First-principles data

When SrMgS2O8 in P-3m1 is calculated with GGA-PBEsol, the bulk modulus is 71 GPa. When CsNbO3 in R3m is calculated with GGA-PBEsol (remark: doubtful), the hole effective mass (harmonic mean over directions) is 2.159 m_0. When Ni2Fe3 in Immm is calculated with HSE (remark: doubtful: it relaxed to a cell whose proportions differ from the given one's by over 8%), the volume is 12.0 Å³/atom. When BaCaAuAg in Amm2 is calculated with r²SCAN, the EPC constant λ is 0.337 and the conduction-electron mean free path at 300 K is 7.504 nm. We ran BLYP on ScRhZn4 in F-43m and found that its elastic modulus C44 is 48.10 GPa, its ν_H is 0.253, its polycrystalline longitudinal sound velocity is 4.942 km/s, its polycrystalline transverse sound velocity is 2.840 km/s and its Debye temperature Θ_D from the average sound velocity is 379.2 K. We ran PET-MAD-S 1.6 (machine-learned potential) on Sc4AsSbBi2 in P2/m and found that its G_Hill is 38.82 GPa, its Young's modulus E in the Hill approximation is 96.92 GPa, its ν_H is 0.248, its polycrystalline longitudinal sound velocity is 4.191 km/s, its polycrystalline transverse sound velocity is 2.426 km/s and its Debye temperature Θ_D from the average sound velocity is 274.2 K. When PbO2 in Pnnm is calculated with HSE, the formation enthalpy is -0.75 eV atom⁻¹. Experimentally, PbO2 (plattnerite, P42/mnm) has a formation enthalpy of -277.4 kJ/mol (298.15 K). When Lu2PdPtP2 in Cm is calculated with r²SCAN, the volume is 18.1 Å³/atom. We ran GGA-PBEsol on RbLi2AsBr6 in R-3 and found that its Debye temperature Θ_D from the average sound velocity is 152.1 K. When Au3TaSe4 in P-43m is calculated with MVS, the hole effective mass (harmonic mean over directions) is 0.527 m_0. We ran HSE on PdCu in C2/m (on the lattice of PdAu) and found that its N(E) within ~0.2 eV of E_F is 0.250 states/eV per atom and its average v_F is 8.456 10⁵ m/s. We ran HSE on α-NaS in P-62m (remark: doubtful: it includes the strain energy of another functional's geometry) and found that its formation enthalpy is -0.91 eV atom⁻¹. In experiments on it, the formation enthalpy is -48.1 kcal/mol (298 K). We ran r²SCAN on ordered Mg0.5Cd0.5O in I-42d (remark: doubtful) and found that its lattice thermal conductivity perpendicular to the c axis at 300 K is 12.98 W/mK and its lattice contribution to the c-axis thermal conductivity at 300 K is 13.06 W/mK. We ran PET-MAD-S 1.6+D3(BJ) (machine-learned potential) on BaTaBiO6 in P312 and found that its bulk modulus is 86 GPa. When Ruddlesden-Popper Ba2SnO4 in I4/mmm (+4.5% [001]/[100] shear strain) is calculated with PBEsol0, the lowest zone-centre optic mode frequency (negative when imaginary) is 91.68 cm⁻¹. We ran BLYP on CuHg2GaS4 in I-42m and found that its volume is 24.6 Å³/atom. When ordered Sn0.5Ge0.5Se2 in C2 is calculated with HSE (remark: doubtful: it includes the strain energy of another functional's geometry), the energy of mixing ΔE_mix (reference states: GeSe2 and SnSe2, both in space group I-42d) is -2.260 meV per atom. We ran DSH on La3YAl4S12 in Pm and found that its computed minimum direct band gap is 3.596 eV. We ran r²SCAN+rVV10 on BeCu2SnTe4 in I-42m and found that its N(E) within ~0.2 eV of E_F is 0.079 states/eV per atom. When Ag3SiF7 in Cm (+3% biaxial strain in the (100) plane) is calculated with HSE, the computed minimum direct band gap is 3.333 eV. We ran r²SCAN on Nb2NiSi2 in P4/mbm and found that its phonon-limited in-plane resistivity ρ_ab at 300 K is 46.30 micro-ohm cm, its ρ_c (phonon-limited, 300 K) is 49.83 micro-ohm cm, its EPC constant λ is 0.512 and its conduction-electron mean free path at 300 K is 3.858 nm. We ran rev-vdW-DF2 on Al2GaP3 in R3 and found that its computed electronic band gap is 1.63 eV. We ran EAM (force field) on Pd3Ag in Pm-3m (-1.5% biaxial strain in the (001) plane) and found that its volume is 15.1 Å³/atom. When MgZnCd5Te7 in Cm is calculated with OFR2, the hole effective mass (harmonic mean over directions) is 0.258 m_0. When orthorhombic tridymite (SiO2) in C2221 (uniaxial strain ∥ [100]: +1.6%) is calculated with SCAN+rVV10, the energy relative to the unstrained structure is 0.133 meV per atom and the uniaxial tensile stress (negative in compression) is 0.640 GPa. When CoIrNi2Cu8 in I4/mmm is calculated with r²SCAN, the volume is 11.5 Å³/atom. When SnSiGe2 in Pmn21 is calculated with r²SCAN, the average bond length from Si to its 4 closest atoms is 2.538 Å. We ran LDA on LiLu2TaO6 in P21/c (remark: doubtful: it includes the strain energy of another functional's geometry) and found that its formation enthalpy is -3.49 eV atom⁻¹. When PbBi2S4 in R-3m is calculated with mBEEF (remark: doubtful: it includes the strain energy of another functional's geometry), the formation enthalpy is -0.38 eV atom⁻¹. When SbNO in Cc (+1% biaxial strain in the (001) plane) is calculated with GGA-PBEsol, the lowest zone-centre optic mode frequency (negative when imaginary) is 126.9 cm⁻¹, the average electronic part of the relative permittivity is 4.351 and the zero-frequency electronic refractive index (directional average) is 2.086. We ran r²SCAN+D3(BJ) on La2SeSF2 in Imm2 (remark: doubtful: it includes the strain energy of another functional's geometry) and found that its energy of mixing ΔE_mix (reference states: LaSF and LaSeF, both in space group P-6m2) is 6.644 meV per atom. When Li2AgZn in P4/mmm (P = 6 GPa) is calculated with PET-OMat-S (machine-learned potential), the volume is 13.6 Å³/atom.